Crystal & Space group & Functional & Volume [Å³ per atom] \\
\hline
Cu₄Si & I4/m & r²SCAN & 11.6 \\